Simulation summary

With r²SCAN+rVV10, we obtain for C9H17NO6 (space group P21) a bulk over shear modulus of 2.50, a longitudinal sound speed of 4.64 km/s, a transverse sound speed of 2.37 km/s, a mean sound speed of 2.65 km/s, a Debye temperature of 401 K and a minimum lattice thermal conductivity of 1.3 W/(m K).